Calculated properties

Crystal  Symmetry  Case  Method  Remark  Result
SrNi2P2  I4/mmm  r2SCAN structure  LAK + Boltzmann transport with a constant mean free path  the same calculation in r2SCAN missed its lab check; a component's sign depends on the scattering that is assumed; so anisotropic that a polycrystal's value can lie far from the mean  ordinary weak-field Hall coefficient at 295 K (negative if electron-like) (field along a) 0.002 ×10⁻¹⁰ m³/C; ordinary weak-field Hall coefficient at 295 K (negative if electron-like) (field along c) 0.363 ×10⁻¹⁰ m³/C; ordinary weak-field Hall coefficient at 295 K (negative if electron-like) (averaged over directions) 0.123 ×10⁻¹⁰ m³/C
wurtzite AlN with Hf on 8.33% of the cation sites and C on 8.33% of the anion sites  -  stress-free, one quasi-random Al44Hf4C4N44 cell, single domain  DFT-PBEsol  not checked against measurements  elastic constant C11 351 GPa; elastic constant C12 149 GPa; elastic constant C13 109 GPa; elastic constant C33 313 GPa; elastic constant C44 113 GPa